Computed values

According to DFT-r2SCAN, LiLa$_{2}$AgO$_{2}$Se$_{2}$ (space group P$\bar{4}$m2) has an in-plane electron effective mass m*$_{ab}$ of 0.34 mₑ and a c-axis electron effective mass of 0.44 mₑ. At the r2SCAN+U level, CrSb(PO4)2 (space group P21/m) shows an electron effective mass along [010] of 2.5 mₑ. At the r2SCAN+rVV10 level, Mg$_{2}$GeSe$_{4}$ (space group I$\bar{4}$2m) shows an in-plane electron effective mass m*$_{ab}$ of 0.88 mₑ and a c-axis electron effective mass of 0.66 mₑ. At the r2SCAN+rVV10 level, Cs$_{2}$Er$_{2}$HfTe$_{6}$ (space group C2/m) shows an electron effective mass along [010] of 0.31 mₑ, a m$_{n}$* at 2° to the bc-plane normal of 0.67 mₑ and an effective mass m$_{n}$* for electrons 2° away from the c axis of 1.6 mₑ. At the DFT-r2SCAN level, CsTl$_{2}$TaO$_{4}$ (space group Imm2) shows an electron effective mass along [010] of 0.38 mₑ, an effective electron mass in the a direction of 0.71 mₑ and a c-axis electron effective mass of 1.0 mₑ. According to DFT-r2SCAN, Ag$_{2}$CuPO$_{4}$ (space group P1) has a m$_{n}$* at 31° to the bc-plane normal of 0.49 mₑ, a m$_{e}$* at 26° from b of 1.2 mₑ and an effective mass m$_{n}$* for electrons 25° away from the c axis of 2.1 mₑ. At the DFT-r2SCAN level, Y$_{6}$NiSi$_{2}$S$_{14}$ (space group P3) shows an in-plane electron effective mass m*$_{ab}$ of 8.5 mₑ and a c-axis electron effective mass of 4.8 mₑ. At the DFT-r2SCAN level, Na$_{3}$SiS$_{3}$ (space group P2$_{1}$/c) shows an electron effective mass along [010] of 0.39 mₑ, an electron effective mass at 5° from [10$\bar{1}$] of 0.45 mₑ and an electron effective mass at 7° from [101] of 1.6 mₑ. According to r2SCAN+rVV10, C4H26B14N4O26 (space group P-1) has an electron effective mass at 9° from [110] of 0.83 mₑ, an electron effective mass at 7° from [1$\bar{1}$0] of 1.0 mₑ and an electron m* at 3° relative to the a–b plane normal of 1.1 mₑ. At the DFT-r2SCAN level, ordered RuAs$_{0.5}$P$_{1.5}$ (space group Pm) shows a m$_{n}$* at 9° to the bc-plane normal of 0.43 mₑ, an electron effective mass along [010] of 0.74 mₑ and an effective mass m$_{n}$* for electrons 9° away from the c axis of 1.8 mₑ. At the r2SCAN+U level, FeV(PO$_{4}$)$_{2}$(OH)$_{2}$ (space group P$\bar{1}$) shows an effective electron mass in the a direction of 1.2 mₑ, an electron effective mass at 23° from [011] of 16 mₑ and an electron effective mass at 12° from [01$\bar{1}$] of 21 mₑ. At the r2SCAN+rVV10 level, CH$_{8}$N$_{3}$O$_{4}$PS (space group C2/c) shows a c-axis electron effective mass of 1.1 mₑ and an electron effective mass along [010] of 1.1 mₑ.